Computed values

Crystal	Space group	Theory	Theoretical smallest vertical gap minus fundamental gap at the TASK level [eV]
SnMg2GeP4	No. 82	TASK	0.23
Nb3AlO9	No. 26	TASK	0.00
ordered Mg0.75Zn0.25Se	No. 31	TASK	0.00
CuCsO	No. 139	TASK	0.00
BeRb4P2	No. 166	TASK	0.15
InSe3	P1	TASK	0.07
delafossite copper(I) gallium oxide	-	TASK	0.78
CsNbP2O8	No. 12	TASK	0.08
ZrGe4O10	No. 2	TASK	0.00
PaRb2F7	No. 15	TASK	0.00
Mg2CaSb2	No. 164	TASK	1.14
Sr2SiSe2S2	No. 40	TASK	0.00